Calculated properties

Formula; Space group; Case; Functional; Nearest-neighbor distance of Be in bulk, q = -2 [Å]; Löwdin partial charge of Be in the bulk for the -2 charge state [e]
Si; Fd-3m; Be on Si's site at the perfect screw dislocation, Burgers vector 1/2⟨110⟩, line along ⟨110⟩, core structure: glide set, reconstructed with a double period, one defect per 15.4 Å of line; r2SCAN meta-GGA; 2.21; 1.36